1. Hf$_2$Sn [Cmmm], +2% biaxial strain in the (100) plane: r2SCAN-L density of states within about 0.2 eV of the Fermi level 0.718 states/eV per atom
2. Y$_2$HfO$_5$ [Cmcm]: r²SCAN formation energy -3.83 eV per atom
3. BAl$_2$P$_2$As [I$\bar{4}$m2]: PBEsol calculated smallest direct gap 0.673 eV
4. CdAs2 [I4122], -1.6% uniaxial strain along [001]: PET-OMAD-S (machine-learned potential) lowest optical phonon at the zone centre (negative if imaginary) 44.56 cm⁻¹
5. RbOsF6 [R-3]: SevenNet-0 (machine-learned potential) (remark: without LO-TO splitting) highest zone-center phonon 610 cm⁻¹
6. Na$_3$BiS$_4$ [I$\bar{4}$2m]: PBEsol bulk modulus 22 GPa
7. wolframite-type GaNbO$_4$: SevenNet-l3i5 (machine-learned potential) lowest optical phonon at the zone centre (negative if imaginary) 122.5 cm⁻¹
8. SrCa3Cu [Pm-3m]: r2SCAN+rVV10 formation energy 0.02 eV per atom
9. Zr$_3$Pb [P6$_3$/mmc]: r²SCAN lowest optical phonon at the zone centre (negative if imaginary) 40.14 cm⁻¹
10. CuPt-ordered In$_{0.5}$Al$_{0.5}$P, -1% biaxial strain in the (0001) plane: PBEsol (remark: without LO-TO splitting) highest zone-center phonon 421 cm⁻¹
11. Li$_4$HF$_3$ [Pm$\bar{3}$m]: HSE06 calculated smallest direct gap 8.623 eV
12. CsRb$_2$LuI$_6$ [R3]: r²SCAN (remark: without LO-TO splitting) highest zone-center phonon 124 cm⁻¹
13. HfZrSe$_2$Te$_2$ [Pm]: BEEF-vdW density of states within about 0.2 eV of the Fermi level 0.191 states/eV per atom
14. In$_3$SbAs$_2$ [I$\bar{4}$m2]: r²SCAN (remark: without LO-TO splitting) highest zone-center phonon 206 cm⁻¹
15. ZrSnGe$_2$O$_8$ [Imm2]: optB88-vdW calculated band gap 1.72 eV
16. Ni$_3$C [R$\bar{3}$c], -1% uniaxial strain along [11-20]: r²SCAN volume 9.6 Å³ per atom
17. NbNi$_2$ [I4/mmm]: LDA density of states within about 0.2 eV of the Fermi level 0.593 states/eV per atom, mean Fermi velocity 3.412 10⁵ m/s
18. CsBe$_4$P$_3$ [P4/mmm]: MACE-MPA-0 (machine-learned potential) bulk modulus 59 GPa
19. Nb$_4$B$_2$SnO [P$\bar{6}$m2]: PBEsol formation energy -0.84 eV per atom
20. MnO$_2$ [Pnnm], at 4.5 GPa: TASK magnetic moment 1.00 μB per atom
21. Ag2HgSnTe4 [I-42m]: PET-OMat-S (machine-learned potential) volume 35.0 Å³ per atom
22. In$_6$Bi$_3$Pt [Cm]: HSE06 formation energy -0.12 eV per atom
23. Ti2Ru3RhAl2 [I-4m2]: AM05 density of states within about 0.2 eV of the Fermi level 0.492 states/eV per atom
24. HfRh$_4$Zn$_2$Si [P4/mmm]: HSE06 lowest optical phonon at the zone centre (negative if imaginary) 101.7 cm⁻¹